Calculations on the transition state for diffusion of C into the Ti(0001) surface (1.9 C atoms/nm², between its most stable site up to 2.15 Å deep and that 2.15 to 4.3 Å deep) with rev-vdW-DF2 (remark: magnetic, but relaxed without spin; a whole plane shifted sideways, so it may depend on the slab's size) yield a height of C relative to the top atomic plane of the clean surface of -1.89 Å, a distance from the carbon atom to its nearest titanium neighbor of 2.02 Å and a partial charge on C from Bader analysis of -1.88 e.